We ran MACE-MPA-0 (machine-learned potential) on MgAsP (No. 24) (1 + 1 superlattice) and found that its G$_{VRH}$ is 14.95 GPa, its VRH Young's modulus is 40.46 GPa, its maximum phonon frequency at Γ (simulation cell) is 302.9 cm^-1, its ν$_{VRH}$ is 0.353, its aggregate compressional wave velocity V$_{P}$ is 4.554 km/s and its transverse acoustic velocity v$_{T}$ in polycrystalline form is 2.171 km/s.

When Zr3SiB (Cmcm) is calculated with PET-OMat-S (machine-learned potential), the G$_{VRH}$ is 66.01 GPa, the VRH Young's modulus is 169.0 GPa, the maximum phonon frequency at Γ (simulation cell) is 552.2 cm^-1, the ν$_{VRH}$ is 0.280, the aggregate compressional wave velocity V$_{P}$ is 6.120 km/s and the transverse acoustic velocity v$_{T}$ in polycrystalline form is 3.382 km/s.

We ran PET-MAD-S 1.6 (machine-learned potential) on Ba$_{2}$Ag$_{2}$BiSb (No. 164) (2 + 2 superlattice) and found that its G$_{VRH}$ is 26.30 GPa, its VRH Young's modulus is 63.99 GPa, its ν$_{VRH}$ is 0.217, its aggregate compressional wave velocity V$_{P}$ is 3.225 km/s, its transverse acoustic velocity v$_{T}$ in polycrystalline form is 1.940 km/s and its Debye temperature from elastic wave velocities is 200.1 K.

When Pb3S2I2 (C2/m) is calculated with PET-MAD-S 1.6 (machine-learned potential), the G$_{VRH}$ is 9.11 GPa, the VRH Young's modulus is 23.54 GPa, the ν$_{VRH}$ is 0.292, the aggregate compressional wave velocity V$_{P}$ is 2.233 km/s, the transverse acoustic velocity v$_{T}$ in polycrystalline form is 1.210 km/s and the Debye temperature from elastic wave velocities is 121.9 K.

As measured, BaO (Fm-3m) has a shear modulus of 36 GPa (298 K). When NiAs-type BaO (No. 194) is calculated with r2SCAN meta-GGA, the G$_{VRH}$ is 29.70 GPa, the VRH Young's modulus is 78.65 GPa, the elastic stiffness coefficient c$_{11}$ is 114.3 GPa, the elastic stiffness coefficient c$_{12}$ is 65.60 GPa, the elastic stiffness coefficient c$_{13}$ is 35.38 GPa and the elastic stiffness coefficient c$_{33}$ is 171.2 GPa.

When Ca$_{2}$MgH$_{6}$ (No. 164) is calculated with PET-OMat-S (machine-learned potential), the G$_{VRH}$ is 37.77 GPa, the VRH Young's modulus is 90.76 GPa, the elastic stiffness coefficient c$_{11}$ is 97.23 GPa, the elastic stiffness coefficient c$_{12}$ is 18.58 GPa, the elastic stiffness coefficient c$_{13}$ is 32.64 GPa and the elastic stiffness coefficient c$_{33}$ is 94.58 GPa.

When TaWRh4Ni2 (Amm2) (1 + 1 superlattice) is calculated with PET-OMat-S (machine-learned potential), the G$_{VRH}$ is 115.4 GPa, the VRH Young's modulus is 300.5 GPa, the maximum phonon frequency at Γ (simulation cell) is 270.4 cm^-1, the ν$_{VRH}$ is 0.302, the aggregate compressional wave velocity V$_{P}$ is 5.508 km/s and the transverse acoustic velocity v$_{T}$ in polycrystalline form is 2.931 km/s.

We ran MACE-MPA-0 (machine-learned potential) on CuNiZn$_{2}$Ge (No. 13) (2 + 2 superlattice) and found that its G$_{VRH}$ is 41.84 GPa, its VRH Young's modulus is 110.4 GPa, its ν$_{VRH}$ is 0.320, its aggregate compressional wave velocity V$_{P}$ is 4.608 km/s, its transverse acoustic velocity v$_{T}$ in polycrystalline form is 2.373 km/s and its Debye temperature from elastic wave velocities is 324.0 K.

In the lab, ZnSe (F-43m) shows a shear modulus of 29.1 GPa, a Young's modulus of 68.9 GPa, a C11 of 82.6 GPa (cubic), a C12 of 48.8 GPa (cubic, 293 K), a C44 of 44.05 GPa (cubic, single crystal, 298 K, constant E) and a Poisson's ratio of 0.29. We ran Stillinger-Weber (force field) on zinc-blende ZnSe (F-43m) and found that its G$_{VRH}$ is 26.91 GPa, its VRH Young's modulus is 70.61 GPa, its elastic stiffness coefficient c$_{11}$ is 92.64 GPa, its elastic stiffness coefficient c$_{12}$ is 47.45 GPa, its elastic stiffness coefficient c$_{44}$ is 30.25 GPa and its ν$_{VRH}$ is 0.312.

We ran PET-OMat-S (machine-learned potential) on Nb$_{4}$P$_{2}$BN (No. 164) (1 + 1 superlattice) and found that its G$_{VRH}$ is 102.6 GPa, its VRH Young's modulus is 262.8 GPa, its maximum phonon frequency at Γ (simulation cell) is 606.4 cm^-1, its ν$_{VRH}$ is 0.281, its aggregate compressional wave velocity V$_{P}$ is 7.033 km/s and its transverse acoustic velocity v$_{T}$ in polycrystalline form is 3.881 km/s.

When HfZrTiAlN (Amm2) (1 + 1 superlattice) is calculated with PET-OMat-S (machine-learned potential), the G$_{VRH}$ is 85.45 GPa, the VRH Young's modulus is 211.6 GPa, the maximum phonon frequency at Γ (simulation cell) is 526.4 cm^-1, the ν$_{VRH}$ is 0.238, the aggregate compressional wave velocity V$_{P}$ is 5.807 km/s and the transverse acoustic velocity v$_{T}$ in polycrystalline form is 3.405 km/s.

When ZnGa$_{2}$Se$_{2}$S$_{2}$ (No. 35) (1 + 1 superlattice) is calculated with PET-OMAD-S (machine-learned potential), the G$_{VRH}$ is 30.48 GPa, the VRH Young's modulus is 76.03 GPa, the maximum phonon frequency at Γ (simulation cell) is 322.1 cm^-1, the ν$_{VRH}$ is 0.247, the aggregate compressional wave velocity V$_{P}$ is 4.423 km/s and the transverse acoustic velocity v$_{T}$ in polycrystalline form is 2.562 km/s.

When AgCuAuInBi$_{2}$ (No. 25) (1 + 1 superlattice) is calculated with PET-OMat-S (machine-learned potential), the G$_{VRH}$ is 13.21 GPa, the VRH Young's modulus is 36.90 GPa, the maximum phonon frequency at Γ (simulation cell) is 135.8 cm^-1, the ν$_{VRH}$ is 0.397, the aggregate compressional wave velocity V$_{P}$ is 2.756 km/s and the transverse acoustic velocity v$_{T}$ in polycrystalline form is 1.140 km/s.

When CsBrCl$_{2}$ (No. 166) is calculated with SevenNet-l3i5 (machine-learned potential), the G$_{VRH}$ is 2.52 GPa, the VRH Young's modulus is 6.95 GPa, the elastic stiffness coefficient c$_{11}$ is 12.29 GPa, the elastic stiffness coefficient c$_{12}$ is 7.74 GPa, the elastic stiffness coefficient c$_{13}$ is 4.11 GPa and the elastic stiffness coefficient c$_{33}$ is 30.73 GPa.

We ran GFN1-xTB (tight binding) on zinc-blende SiGe (No. 216) and found that its G$_{VRH}$ is 39.37 GPa, its VRH Young's modulus is 100.8 GPa, its elastic stiffness coefficient c$_{11}$ is 114.8 GPa, its elastic stiffness coefficient c$_{12}$ is 57.25 GPa, its elastic stiffness coefficient c$_{44}$ is 48.58 GPa and its ν$_{VRH}$ is 0.280.

When FeCo$_{2}$Ni$_{2}$ (No. 83) (1 + 1 superlattice) is calculated with MEAM (force field), the G$_{VRH}$ is 86.04 GPa, the VRH Young's modulus is 226.5 GPa, the ν$_{VRH}$ is 0.316, the aggregate compressional wave velocity V$_{P}$ is 6.093 km/s, the transverse acoustic velocity v$_{T}$ in polycrystalline form is 3.159 km/s and the Debye temperature from elastic wave velocities is 470.3 K.

When CuPtAl3 (P2/m) (1 + 1 superlattice) is calculated with MACE-MPA-0 (machine-learned potential), the G$_{VRH}$ is 66.06 GPa, the VRH Young's modulus is 171.1 GPa, the ν$_{VRH}$ is 0.295, the aggregate compressional wave velocity V$_{P}$ is 5.585 km/s, the transverse acoustic velocity v$_{T}$ in polycrystalline form is 3.012 km/s and the Debye temperature from elastic wave velocities is 401.6 K.

When Ta$_{2}$NbW$_{3}$ (No. 166) is calculated with PET-OMAD-S (machine-learned potential), the G$_{VRH}$ is 85.01 GPa, the VRH Young's modulus is 227.7 GPa, the elastic stiffness coefficient c$_{11}$ is 368.9 GPa, the elastic stiffness coefficient c$_{12}$ is 187.4 GPa, the elastic stiffness coefficient c$_{13}$ is 168.6 GPa and the elastic stiffness coefficient c$_{33}$ is 344.2 GPa.

When Y$_{2}$MoO$_{2}$ (No. 139) is calculated with SevenNet-0 (machine-learned potential), the G$_{VRH}$ is 16.09 GPa, the VRH Young's modulus is 44.56 GPa, the elastic stiffness coefficient c$_{11}$ is 145.6 GPa, the elastic stiffness coefficient c$_{12}$ is 95.22 GPa, the elastic stiffness coefficient c$_{13}$ is 23.57 GPa and the elastic stiffness coefficient c$_{33}$ is 73.07 GPa.

When PtIn2 (Fm-3m) is calculated with SevenNet-l3i5 (machine-learned potential), the G$_{VRH}$ is 18.19 GPa, the VRH Young's modulus is 51.13 GPa, the elastic stiffness coefficient c$_{11}$ is 115.2 GPa, the elastic stiffness coefficient c$_{12}$ is 77.67 GPa, the elastic stiffness coefficient c$_{44}$ is 17.81 GPa and the ν$_{VRH}$ is 0.406.

We ran PET-OMAD-S+D3(BJ) (machine-learned potential) on In$_{2}$H$_{2}$SeS (No. 2) (2 + 2 superlattice) (remark: doubtful: it relaxed to a cell whose proportions differ from the given one's by over 8%) and found that its G$_{VRH}$ is 10.87 GPa, its VRH Young's modulus is 27.33 GPa and its ν$_{VRH}$ is 0.258.

When AgHgGa2O4 (P-6m2) is calculated with SevenNet-l3i5 (machine-learned potential), the G$_{VRH}$ is 36.22 GPa, the VRH Young's modulus is 98.38 GPa, the elastic stiffness coefficient c$_{11}$ is 197.8 GPa, the elastic stiffness coefficient c$_{12}$ is 81.30 GPa, the elastic stiffness coefficient c$_{13}$ is 52.46 GPa and the elastic stiffness coefficient c$_{33}$ is 276.6 GPa.

When Hf$_{3}$Zr$_{3}$Pt$_{4}$Ni$_{2}$ (No. 6) (1 + 1 superlattice) is calculated with SevenNet-l3i5 (machine-learned potential), the G$_{VRH}$ is 27.21 GPa, the VRH Young's modulus is 76.94 GPa, the maximum phonon frequency at Γ (simulation cell) is 184.0 cm^-1, the ν$_{VRH}$ is 0.414, the aggregate compressional wave velocity V$_{P}$ is 3.789 km/s and the transverse acoustic velocity v$_{T}$ in polycrystalline form is 1.452 km/s.

When Ni$_{2}$Pd$_{3}$Au (No. 65) is calculated with PET-OMat-S (machine-learned potential), the G$_{VRH}$ is 49.84 GPa, the VRH Young's modulus is 135.9 GPa, the maximum phonon frequency at Γ (simulation cell) is 209.4 cm^-1, the ν$_{VRH}$ is 0.364, the aggregate compressional wave velocity V$_{P}$ is 4.368 km/s and the transverse acoustic velocity v$_{T}$ in polycrystalline form is 2.022 km/s.